Simulation summary

- α-cristobalite SiO2(101) surface with 4.9 single silanol groups per nm², C atom (bonded to 2 H and 2 C; one of 3 alike) of intact adsorbed Y(EtCp)3, adsorption density 0.61 nm⁻²: r²SCAN ΔSCF on r²SCAN+rVV10 geometries (remark: its lab check passed, but had no case like this) core-level C 1s binding energy (from the vacuum level of the adsorbate-free surface, calibrated to one measured line) 290.03 eV